compound, symmetry, theory, Hill shear modulus [GPa], E_Hill [GPa], elastic modulus C11 [GPa], elastic modulus C12 [GPa], elastic modulus C13 [GPa], elastic modulus C33 [GPa]
CdCo2Sb2P6O24, R-3, PET-OMat-S (machine-learned potential), 43.57, 108.5, 121.4, 17.60, 57.53, 157.2